Q: What does r²SCAN-D4//ωB97X-D3(BJ) give for the reaction ScCl2Br(g) + e⁻ → ScClBr(g) + Cl⁻(g) (remark: not checked against measurements)?
A: The thermochemical threshold energy at 0 K is 1.68 eV.